Calculated properties

Compound & Symmetry & System & Theory & Remark & Result \\
\hline
zincblende indium(III) phosphide & F-43m & nearest-neighbor Be_In–Vac_P pair, charge +2, C3v symmetry, local vibrational mode: the 3rd highest of 4 found about its light atoms, in a phonon gap & HSE06 at r2SCAN's lattice & its lab check passed, but had no case like this; the defect has a further local mode, which wasn't calculated; further local modes may be missing & harmonic wavenumber (64-site cell, one k-point) 265 cm-1 \\
adsorbate-free rutile-type TiO2(110) & - & ordered monolayer of the alcohol C18H38O (R-OH → RO* + H*, R = octadecyl, H* on a surface anion), coverage 5.23 molecules nm⁻², 2 per surface cell & r2SCAN+rVV10 on rev-vdW-DF2 geometries & this kind of calculation missed its lab check; sensitive to the slab's thickness; such changes were mostly too negative; not every molecule is bonded to the surface; protons moved, so the layer isn't quite the equation's product & change in work function on coating (the step in the vacuum level, with no band bending) -1.62 eV \\
tetragonal rutile stannic oxide & - & nearest-neighbor N_O–Zn_Sn pair, charge 0, spin 1/2, about C1 symmetry, nucleus: Sn with 6 O at 2.00 to 2.09 Å, 4.67 Å from the atom with the most spin & HSE06 & the isotropic part lacks core polarization & principal ¹¹⁹Sn hyperfine value (smallest in size) 16.4 MHz; principal ¹¹⁹Sn hyperfine value (middle in size) 17.1 MHz; principal ¹¹⁹Sn hyperfine value (largest in size) 17.5 MHz \\
β-Si3N4 & P63/m & Ce on Si's site & HSE06 & less sure for a partly filled d or f shell; the host's gap may be too narrow; not checked against measurements & transition level above valence band (-1/-2) 5.37 eV; transition level below conduction band (-1/-2) 0.39 eV \\